DFT results

- 3C-CSi, Al_Si-C_Si, minimum-energy configuration at every charge state: DFT-r2SCAN (remark: not checked against measurements) relaxation volume (charge +1, Fermi level at the valence band top) -2.9 Å³, relaxation volume (charge +1, Fermi level at the conduction band bottom) -3.3 Å³, slope of the formation energy with tensile biaxial strain in the (001) plane (charge +1, Fermi level at the valence band top, minimum over orientations) 52 meV/%, slope of the formation energy with tensile biaxial strain in the (001) plane (charge +1, Fermi level at the valence band top, maximum over orientations) 60 meV/%, slope of the formation energy with tensile strain under uniaxial stress along [110] (charge +1, Fermi level at the valence band top, minimum over orientations) 4 meV/%, slope of the formation energy with tensile strain under uniaxial stress along [110] (charge +1, Fermi level at the valence band top, maximum over orientations) 52 meV/%
- ferroelectric orthorhombic HfO2, La_Hf-Y_Hf, minimum-energy configuration at every charge state: DFT-r2SCAN (remark: the pair may not be bound; not checked against measurements) relaxation volume (charge -2, Fermi level at the valence band top) 22.7 Å³, relaxation volume (charge -2, Fermi level at the conduction band bottom) 19.2 Å³, slope of the formation energy with tensile biaxial strain in the (001) plane (charge -2, Fermi level at the valence band top) -413 meV/%, slope of the formation energy with tensile strain under uniaxial stress along [100] (charge -2, Fermi level at the valence band top) -79 meV/%